DFT results

With r²SCAN, we obtain for Co replacing Ni at the coincidence interface of NiAl(110) with O-terminated α-quartz SiO2(0001) (most stable solute position, Γ = 1/1.74 atoms/nm², 15:8 interface supercell, twisted by 30°, SiO2 lattice strained 2.9% and 0.8%) (remark: an idealized interface, with no sites tried inside the SiO2; the partner has distorted) a d_min(Co-O) at the Co solute of 2.21 angstrom, a d_min(Co-Ni) at the Co solute of 2.39 angstrom, a d_min(Co-Al) at the Co solute of 2.40 angstrom, a QTAIM charge of the Co solute of -0.84 e, a local magnetic moment of the Co solute from Hirshfeld analysis of 1.50 μ_B and a V_Vor(Co solute) of 13.7 Å³.